Computed values

Q: What does ωB97M-V//ωB97X-D3(BJ) give for the gas-phase dissociative electron attachment e⁻ + SeH(iPr) → SeH + iPr⁻ (remark: not checked against measurements)?
A: The thermochemical threshold at 0 K is 2.81 eV.

Task: estimate the PBE0-D3(BJ)//ωB97X-D3(BJ) result for the electron-induced loss of a singly charged chlorine cation from gas-phase AlCl₂(NCO) leaving neutral AlCl(NCO) and 2 free electrons (remark: not checked against measurements).
Answer: thermochemical threshold at 0 K 17.86 eV

Task: estimate the B2GP-PLYP-D3(BJ)//ωB97X-D3(BJ) result for the gas-phase ion-pair formation e⁻ + SiH3(StBu) → SiH2(StBu)⁺ + H⁻ + e⁻ (remark: not checked against measurements).
Answer: thermochemical threshold at 0 K 9.78 eV

Q: What does r2SCAN-D4//ωB97X-D3(BJ) give for the gas-phase ion-pair formation e⁻ + YCl2(OMe) → YCl2⁺ + OCH3⁻ + e⁻ (remark: not checked against measurements)?
A: The thermochemical threshold at 0 K is 10.00 eV.

Q: What does PBE0-D3(BJ)//ωB97X-D3(BJ) give for dissociative electron attachment to gas-phase ZrCl₃(NCO) yielding ZrCl₂(NCO)⁻ + Cl (remark: not checked against measurements; a ground state's spin is unsure)?
A: The thermochemical threshold at 0 K is 3.58 eV.

Task: estimate the B2GP-PLYP-D3(BJ)//ωB97X-D3(BJ) result for the gas-phase dissociative electron attachment e⁻ + VCp → V⁻ + Cp (remark: not checked against measurements).
Answer: thermochemical threshold at 0 K 3.17 eV

Task: estimate the PBE0-D3(BJ)//ωB97X-D3(BJ) result for the gas-phase DEA pathway of RhH(PF₃) with RhH⁻ as the ionic fragment and PF₃ as the neutral fragment (remark: not checked against measurements).
Answer: thermochemical threshold at 0 K 1.24 eV

Q: What does B2GP-PLYP-D3(BJ)//ωB97X-D3(BJ) give for the gas-phase dissociative ionization e⁻ + [InCl3]2 → InCl3⁺ + InCl3 + 2 e⁻ (remark: not checked against measurements)?
A: The thermochemical threshold at 0 K is 12.42 eV.